Calculated properties

| compound | symmetry | system | theory | remark | work function φ [eV] |
|---|---|---|---|---|---|
| YIr2B2 | Fddd | (010) surface, 4.6 Å film | HSE12 | - | 4.6 |
| monoclinic Ni7 Zn3 | C2/m | (100) surface, 12.4 Å film | HSE12s | doubtful: the run may have ended in a false, metastable or unconverged electronic or spin state | 3.8 |
| SrMgLaIn | - | (110) film, about 14 Å thick, with Cd for the outermost In | r2SCAN | - | 3.0 |
| C1 Nb2 | - | film, in (010) orientation,, about 8 Å thick | rev-vdW-DF2 | - | 3.6 |
| TaRhGe | Pnma | (010) surface, 7.7 Å film | PBEsol | - | 4.8 |
| Os1 Sb1 Ta1 | - | film, in (110) orientation,, about 13 Å thick (on the ordered crystal's own axes), with Bi for the outermost Sb | BLYP | - | 3.6 |
| tetragonal Au1 Pd1 Sc2 | P4/mmm | (110) surface, 4.7 Å film | PBEsol | - | 3.6 |
| Ta5Mo | P-3m1 | (10-10) surface, 4.0 Å film | PBEsol | - | 4.2 |
| Mg2NiGa3 | - | (010) film, about 8 Å thick (on the ordered crystal's own axes), with In for the outermost Mg | vdW-DF2 | - | 4.4 |
| monoclinic C2 Ta2 Ti1 | C2/c | (110) surface, 17.7 Å film | r2SCAN | - | 3.7 |
| FeB-type LaSi | - | (001) surface, 6.0 Å film | PBEsol | - | 3.0 |
| Zr2Rh2In | P4/mbm | (100) surface, 11.2 Å film | MGGAC | - | 3.7 |
| Al1 Ca2 F8 | - | film, in (100) orientation,, about 13 Å thick (on the ordered crystal's own axes) | optB88-vdW | - | 7.8 |
| NbRu2Al | P4/mmm | (110) surface, 4.4 Å film | r2SCAN | - | 4.6 |
| orthorhombic Ni1 Rh3 | Pmmm | (110) surface, 6.5 Å film | PBEsol | - | 5.2 |
| tetragonal Ag1 Cu7 | I4/mmm | (100) surface, 7.3 Å film | r2SCAN | - | 4.5 |
| Sb4STe5 | - | neutral Sb-on-Te antisite (site 2 of 3) in a sheet, 40-atom cell | HSE06 | doubtful | 5.2 |
| rhombohedral Co4 Ni2 Pt1 | R3m | (11-20) surface, 5.1 Å film | r2SCAN | - | 4.6 |
| tetragonal Al1 Cr1 Cu1 | P4/nmm | (100) surface, 8.8 Å film | PBEsol | - | 4.2 |
| Ag2 Ru1 Sc3 | - | film, in (110) orientation,, about 9 Å thick (on the ordered crystal's own axes), with Mg for the outermost Ag | PBEsol | - | 4.1 |
| monoclinic Hf2 S3 Ta1 Te3 | Cm | nanosheet, 2 layers | HSE03 | doubtful | 4.7 |
| MgHfAs2 | R-3m | (10-10) surface, 6.6 Å film | LDA | - | 5.0 |
| half-Heusler YbPdBi | - | (110) surface, 7.0 Å film | PBEsol | - | 3.8 |
| TaSnSe4 | C2/m | sheet, 1 layer | rVV10 | doubtful | 5.5 |
| tetragonal Si4 V1 W1 | P4/mmm | (110) surface, 9.0 Å film | r2SCAN | - | 4.2 |
| Hf1 Mg1 Sc1 | - | film, in (100) orientation,, about 8 Å thick, with Ag for the outermost Mg | r2SCAN | - | 3.4 |
| tetragonal Co1 Ni2 W1 | I4/mmm | (100) surface, 3.5 Å film | HSE06 | doubtful: the cells may be in different spin or electronic states, so their differences needn't come from the stated change | 4.8 |
| cubic Co1 Ga1 Mn1 Ru1 | F-43m | (110) surface, 8.2 Å film | HSE06 | - | 4.3 |
| hexagonal Al1 C2 Sn1 Ti4 | P-6m2 | (11-20) surface, 6.2 Å film | HSE06 | - | 3.5 |
| MgTi2Mo | - | (110) film, about 9 Å thick (on the ordered crystal's own axes) | MGGAC | - | 4.4 |
| tetragonal Ag3 Cu1 | P4/mmm | (110) surface, 8.0 Å film | r2SCAN+SOC | - | 4.2 |
| hexagonal Al3 Ir1 Ru2 Sc3 | P-62m | (10-10) surface, 17.6 Å film | LDA | - | 3.6 |